First-principles data

Crystal	Symmetry	Case	Theory	Overall reaction energy, normalized per atom removed [eV]
bulk solid CrF3	R-3c	etch reaction CrF3(s) + 3 HCl(g) → CrCl3(g) + 3 HF(g)	r2SCAN+rVV10	3.43